Simulation summary

Task: estimate the optB88-vdW//rev-vdW-DF2 result for Ru(CH3)(CO)2 adsorbed on the Ru (0001) facet (remark: the same calculation in rev-vdW-DF2 missed its lab check).
Answer: E_f (vs. Ru(s), CH4(g), H2O(g), H2(g)) 3.07 eV

Q: What does rev-vdW-DF2 give for CHOH adsorbed on the Mo (111) facet (remark: this method missed its lab check)?
A: The formation energy relative to CH4(g), H2O(g) and H2(g) is 1.04 eV.

Task: estimate the DD-PBE0 result for V_O defect in amorphous InGaZnO4 with a low density of 5.53 g/cm³ (mean across sites, EF at CBM, reservoir ½O2) (remark: a learned potential made the glass; not checked against measurements; some of its traps are shallow in r2SCAN, and may ionise in a larger cell).
Answer: formation energy in charge state 0 3.45 eV